First-principles data

[MACE-MPA-0 (machine-learned potential)] karrooite (MgTi2O5), point defect Cu_Mg, 1 in every 6 substituted (remark: doubtful): energy of substitution = 4.96 eV
[r2SCAN] MgScRhPd(110) surface (#216), film thickness 4.5 Å: surface energy σ = 1.41 J m⁻²
[LAK] YGe2TaO8 (#119), point defect Zr_Y, 1 in every 4 substituted: net spin magnetisation per cell = 1 μB, largest local spin magnetic moment μ_spin = 0.201 μB
[PBEsol] FePt9Ga2 (P4/mmm), neutral Pt vacancy (site 3 of 4), 48-atom cell (remark: not the ground state): DOS near EF (about ±0.4 eV) = 0.710 states/eV per atom, spin polarization near the Fermi level = -1.82 %, net spin magnetisation per cell = 17.85 μB, largest local spin magnetic moment μ_spin = 3.337 μB